Crystal	Space group	Case	Functional	Theoretical band gap [eV]
tungsten mononitride (WN)	P6₃/mmc	(0001) in-plane biaxial strain of -1.5%	DFT-LDA	0.00
ordered Ge₁.₅Si₁.₅N₄	Pm	under biaxial strain of -3% in the (001) plane, other dimensions fixed	mBJ	4.88
ordered Ge₀.₂₅Si₀.₇₅O₂	Immm	sheared by +4.5% between the [010] and [001] axes	HSE06 hybrid DFT	5.47
LiAlBr4	P-4m2	-	revPBE+D3(BJ)	0.79